Q: What does r2SCAN+U give for orthorhombic SmVO3?
A: The mass density is 7.12 g/cc.
Experiment gives it a density of 7.03 g/cm³ (perovskite, from unit-cell volume).

Task: estimate the r²SCAN result for V3Mo2Ru in Cmmm.
Answer: mass density 8.84 g/cc, decomposition energy ΔEd (compound minus competing phases) 3 meV atom⁻¹, cohesive energy of the solid 5.52 eV atom⁻¹ and N(EF) 0.55 per eV per atom

Q: What does diffusion Monte Carlo on cohesion (with LDA's fixed nodes) give for SrSc2F8 in I-42m?
A: The atomisation energy per atom calculated with diffusion QMC is 5.77 eV atom⁻¹.

Q: What does r²SCAN give for the (010) surface of Mn2Pd5Zn in Pbam?
A: The γ_surf is 1.75 J m-2.